the reaction Ru(Me-amd)2(CO)2* → Ru(CH3NC(CH2)NCH3)(Me-amd)(CO)2* + H* on Ru(10-11) (Me-amd: N,N'-dimethylacetamidinate) was studied in rev-vdW-DF2 (remark: this method missed its lab check), where its activation barrier relative to the adsorbed reactant equals 0.31 eV and its apparent activation energy relative to the gas-phase reactant equals -5.06 eV.